First-principles data

With PBEsol, we obtain for a substitutional Br impurity at the Se site in a sheet of PtTa2S4Se2 (1 out of 10) an average DOS within approximately ±0.4 eV of the Fermi level of 0.155 states/eV per atom.

Calculations on a neutral Ni-site vacancy (site 2 of 3) in triclinic Fe4Ni3 [P-1] (periodic cell with 28 atoms) with optB88-vdW yield an average DOS within approximately ±0.4 eV of the Fermi level of 0.953 states/eV per atom, a DOS spin polarization near EF of -43.90 %, a cell spin magnetic moment of 48.57 Bohr magnetons and a largest atomic spin magnetic moment of 2.687 Bohr magnetons.